With r²SCAN, we obtain for Ti3TaIr2 in P4/mmm a wavelength at the reflectance minimum of 400 nm and a reflectance at the dip of 48 %. Calculations on Ti2NiCu in P4/mmm with r²SCAN yield a wavelength at the reflectance minimum of 600 nm and a reflectance at the dip of 37 %. With r²SCAN, we obtain for Chevrel-phase TlMo6Se8 a wavelength at the reflectance minimum of 470 nm and a reflectance at the dip of 38 %. Calculations on Nb2Pd9Sb in P4/mmm with r²SCAN yield a wavelength at the reflectance minimum of 470 nm and a reflectance at the dip of 56 %. Calculations on Y3Pd8Zn in R3m with r²SCAN yield a wavelength at the reflectance minimum of 680 nm and a reflectance at the dip of 51 %. With r²SCAN, we obtain for Dy5NiPb3 in P63/mcm a wavelength at the reflectance minimum of 560 nm and a reflectance at the dip of 43 %. Calculations on CaLa3Y2Se6 in C2/m with r²SCAN+rVV10 yield a wavelength at the reflectance minimum of 420 nm and a reflectance at the dip of 7 %. Calculations on La2IrZn in Amm2 with r²SCAN yield a wavelength at the reflectance minimum of 470 nm and a reflectance at the dip of 47 %. With r²SCAN, we obtain for UIr3 in Pm-3m a wavelength at the reflectance minimum of 450 nm and a reflectance at the dip of 50 %. Calculations on Ag2SbTe in Amm2 with r²SCAN yield a wavelength at the reflectance minimum of 550 nm and a reflectance at the dip of 49 %. Calculations on Zr3In in I4/mmm with r²SCAN yield a wavelength at the reflectance minimum of 450 nm and a reflectance at the dip of 50 %. With r²SCAN, we obtain for SrAuGe in P-6m2 a wavelength at the reflectance minimum of 580 nm and a reflectance at the dip of 46 %. Calculations on Mg2PdAu in P4/mmm with r²SCAN yield a wavelength at the reflectance minimum of 560 nm and a reflectance at the dip of 67 %. With r²SCAN+rVV10, we obtain for La4NSe2S in P2/m a wavelength at the reflectance minimum of 550 nm and a reflectance at the dip of 8 %. Calculations on SrPtAuAl5 in Imm2 with r²SCAN yield a wavelength at the reflectance minimum of 670 nm and a reflectance at the dip of 50 %. With r²SCAN, we obtain for Sr3Ca4Sn3N2 in Cmmm a wavelength at the reflectance minimum of 690 nm and a reflectance at the dip of 36 %.